| Crystal | Space group | System | experimental value | Theory | Result |
|---|---|---|---|---|---|
| In5GaAs6 | Pm, monoclinic | - | - | DFT-PBE | lattice constant a 7.485 Å; lattice constant b 4.317 Å; lattice constant c 10.58 Å; density 5.310 g/cm³; mean distance to the nearest neighbour 2.614 Å; β of the conventional cell 90.03 ° |
| PbS2 | P4_2/nmc, tetragonal | - | - | LDA+SOC | calculated band gap 0.00 eV |
| NbWS2Se2 | P-6m2, hexagonal | - | - | DFT (LDA) | density of states within about 0.2 eV of the Fermi level 0.488 states/eV per atom |
| B4PN3 | P-43m | - | - | PET-MAD-S 1.6 (machine-learned potential) | lowest optical phonon at the zone centre (negative if imaginary) 509.7 cm⁻¹ |
| MgY2Ge2 | P4/mbm, tetragonal | - | - | PET-OMat-S (machine-learned potential) | volume 22.5 Å³/atom |
| InGa2Al5N8 | P-42m, tetragonal | under biaxial strain of -0.5% in the (001) plane | - | DFT-PBE | volume 11.5 Å³/atom |
| NbGe2 | I4/mmm, tetragonal | - | - | DFT-PBE | volume 16.8 Å³/atom |
| α-Si3N4 | P31c | +1.2% uniaxial strain along [0001] | Si3N4 (amorphous): electron mass 0.5 m_e (film, approximate value) | GFN1-xTB (tight binding) | mean electron mass 0.94 m_e |
| KLaHf2Se6 | P4/mmm, tetragonal | - | - | MACE-MPA-0 (machine-learned potential) | energy of formation -1.37 eV/atom |
| ClF3 | Cmc2_1, orthorhombic | - | - | SCAN | mean electron mass 3.80 m_e |
| MnIO4 | Pnma, orthorhombic | - | - | PBE+U | volume 13.9 Å³/atom |
| FeCo2Ni4Au | Pmm2, orthorhombic | under biaxial strain of +2% in the (100) plane | - | EAM (force field) | energy relative to the unstrained cell 3.821 meV/atom; mean in-plane stress, positive in tension 2.418 GPa |